* Sc$_6$Au$_5$ intermetallic (No. 71): DFT-r2SCAN interband ε2 (3 eV) 7.9, interband ε2 (5 eV) 6.4
* NH$_4$MnCl$_3$ (No. 14): r2SCAN+U+rVV10 effective density of valence states at 300 K 2.4e+20 per cm³, distance to the next valence band of its spin 0.00 eV, distance to the valence top of the other spin 0.07 eV
* CaYPt$_2$ intermetallic (No. 31): DFT-r2SCAN elastic constant (C44) 31.5 GPa, elastic constant (C55) 47.0 GPa, elastic constant (C66) 43.8 GPa
* Ta3NbW2 (P4/mmm): DFT-r2SCAN reflectance (450 nm) 49 %, reflectance (550 nm) 49 %, reflectance (633 nm) 55 %, reflectance (650 nm) 56 %
* titanium tantalum indium carbide (TiTa$_3$In$_2$C$_2$) (No. 156): DFT-r2SCAN unscreened plasma energy of free electrons 3.58 eV, least unscreened plasma energy over polarisations 2.38 eV, lowest plasmon 17.75 eV, sunlight absorbed by an opaque piece 48 %, daylight through a 10 nm film 27 %, width of hyperbolic range 0.00 eV
* Co$_8$Au intermetallic (No. 139): DFT-r2SCAN mean Bader basin volume (Co) 10.9 Å³, mean Bader basin volume (Au) 17.4 Å³
* magnesium aluminum carbide (MgAlC) (No. 166): r2SCAN+rVV10 plasma frequency 2.64 eV, rms Fermi velocity 7.10 ×10⁵ m/s, resistivity times mean free path 51.6 ×10⁻¹⁶ Ω m², lowest plasma frequency 2.02 eV, highest plasma frequency 2.90 eV, resistivity times mean free path along best axis 43.9 ×10⁻¹⁶ Ω m²
* C$_{16}$H$_{12}$CoO$_6$ (No. 14): r2SCAN+rVV10 net moment 0.00 μB per atom
* iron zirconium fluoride (Fe$_2$ZrF$_8$) (No. 12): r2SCAN+U electron mass (at 6° from c) 2.4 m_e, electron mass (at 6° from the normal to the bc plane) 6.0 m_e, electron mass (along b) 7.8 m_e
* TlNaTeF$_6$ (No. 163): DFT-r2SCAN electron mass (in the ab plane) 2.4 m_e, electron mass (along c) 1.6 m_e
* AmV$_2$P$_4$O$_{14}$ (No. 2): r2SCAN+U net moment 0.52 μB per atom
* HfNiIr intermetallic (No. 194): DFT-r2SCAN states at the Fermi level per eV per atom of its element (Hf 5d) 0.30, states at the Fermi level per eV per atom of its element (Ni 3d) 0.52, states at the Fermi level per eV per atom of its element (Ir 5d) 0.55
* lanthanum copper silicide (LaCu$_4$Si$_2$) (No. 65): DFT-r2SCAN mean Bader basin volume (La) 20.5 Å³, mean Bader basin volume (Cu) 13.5 Å³, mean Bader basin volume (Si) 17.0 Å³
* Sc$_6$AsSe$_5$ (No. 12): DFT-r2SCAN mean Bader charge (Sc) 1.60 e, mean Bader charge (As) -2.00 e, mean Bader charge (Se) -1.52 e
* hafnium tantalum aluminum boride (Hf$_2$TaAlB$_8$) (No. 191): DFT-r2SCAN mean Bader charge (Hf) 1.64 e, mean Bader charge (Ta) 1.55 e, mean Bader charge (Al) 2.35 e, mean Bader charge (B) -0.90 e
* MnFe2Pd5 (Pbam): DFT-r2SCAN mean Bader charge (Mn) 0.89 e, mean Bader charge (Fe) 0.74 e, mean Bader charge (Pd) -0.47 e